Simulation summary

| Compound | Symmetry | System | Theory | Remark | Result |
|---|---|---|---|---|---|
| F atom elimination upon electron attachment to isolated SiF3(NH3) yielding SiF2(NH3)⁻ as fragments held weakly together | - | - | PBE0-D3(BJ)//ωB97X-D3(BJ) | not checked against measurements | 0 K thermochemical limit for the reaction 4.29 eV |
| a-InGaO (In:Ga = 3:1) | - | O atom (bonded to 4 In; 3.29 Å from the defect) at an O vacancy (charge +2; the missing O was bonded to 3 In; nearest metals In at 2.2 Å, In at 2.3 Å, In at 2.3 Å, In at 3.6 Å and In at 3.6 Å) | DFT-r2SCAN | such values missed their lab check; a learned potential made the glass | nuclear quadrupole coupling constant C_Q of ¹⁷O 2.42 MHz; asymmetry parameter of the nuclear quadrupole interaction 0.50 |
| wurtzite GaN | P63mc | P on Ga's site, charge +2, C3v symmetry, local vibrational mode: the 3rd highest of 5, mainly a stretch of N-P | RPBE at r2SCAN's lattice | may lie within the host's longitudinal optical band | ν_harm 780 cm^-1 |
| AsGa | F-43m, cubic | beryllium at a substitutional gallium site at the extrinsic stacking fault on the (111) plane, charge -1, relative to its site in the bulk on the polar fault's lower-energy side | r2SCAN (VASP) | not checked against measurements; uncertain by about 0.005 eV from the potential step across the fault | site energy E_site in cubic (ABC) stacking at a distance of 1.2 Å from the central plane of the fault in the anion-face direction 0.017 eV; site energy ΔE in a hexagonal (h) stacking environment, 2.0 Å from the centre of the planar defect towards the cation-terminated face 0.034 eV; relative energy of the site in a hexagonally stacked layer 4.5 Å from the fault centre towards the anion-terminated face 0.031 eV; segregation energy in a cubic-stacked layer 5.3 Å from the fault centre towards the cation face 0.019 eV; segregation energy in a cubic-stacked layer 8.6 Å from the fault centre towards the cation face 0.003 eV |
| the gas-phase dissociative electron attachment e⁻ + GeCl2(NEt2) → GeCl(NEt2) + Cl⁻ | - | - | ωB97M-V//ωB97X-D3(BJ) | not checked against measurements | 0 K thermochemical limit for the reaction -1.63 eV |
| amorphous In-Ga-Zn oxide (In:Ga:Zn = 5:1:3) | - | Ga atom (bonded to 4 O and 1 H; to 4 O without the defect; 2.04 Å from the defect) at interstitial H (charge -1; as H on metal; nearest metals In at 1.8 Å, Ga at 2.0 Å, Ga at 2.6 Å, Zn at 2.8 Å and In at 3.4 Å) | DFT-r2SCAN | not checked against measurements; a learned potential made the glass; usually not the lowest form at this charge; without the cell's charged background, about 0.2 eV higher per unit of positive charge; with the core hole its sign may differ | Ga 1s binding energy shift without final-state effects, relative to the Ga average in the defect-free film -0.27 eV; initial-state chemical shift of the Ga 1s XPS binding energy from the same atom's defect-free value 0.01 eV |
| (Mg, Si)-codoped w-GaN with Mg on 16.7% and Si on 16.7% of cation sites | - | stress-free, one quasi-random Ga32Mg8Si8N48 cell | r2SCAN+rVV10 | - | mean Born effective charge of Ga, ⊥ c 2.63 e; Z*_33(Ga), mean, with axis 3 along c 2.76 e; mean Born effective charge of Mg, ⊥ c 1.87 e; Z*_33(Mg), mean, with axis 3 along c 2.00 e; mean Born effective charge of Si, ⊥ c 3.15 e; Z*_33(Si), mean, with axis 3 along c 3.23 e |
| freestanding Hf0.5Zr0.5O2 membrane with (100) faces and 6 cation layers, derived from the polar oIII polymorph (Pca2_1) | - | polar axis c, Hf and Zr in alternate planes, with 2 HCl taken up on each face per 26 Å² cell | r2SCAN+rVV10 | not checked against measurements; sensitive to the arrangement of H | vacuum level on the side the polarization points toward minus that on the opposite side -0.24 eV; Δ(E_vac − E_VBM) relative to the bare film (bulk VBM, mean of the two faces) 0.93 eV |